DFT results

Calculations on Cu on Si's site in 4H-SiC (P63mc) (4H polytype, hexagonal (h) Si site, neutral, 3 unpaired electrons, averaged over directions) with PBEsol (partly with r2SCAN force constants) + T-matrix and Boltzmann transport (remark: the same calculation in r2SCAN missed its lab check; leaves out scattering by the defect's spin or reorientation; from a small supercell, whose images affect the defect strongly) yield a threshold defect concentration (lowering the lattice thermal conductivity at 300 K by 10%) of 2.4e+18 cm⁻³ and a threshold defect concentration (lowering the lattice thermal conductivity at 300 K by 50%) of 6.5e+19 cm⁻³.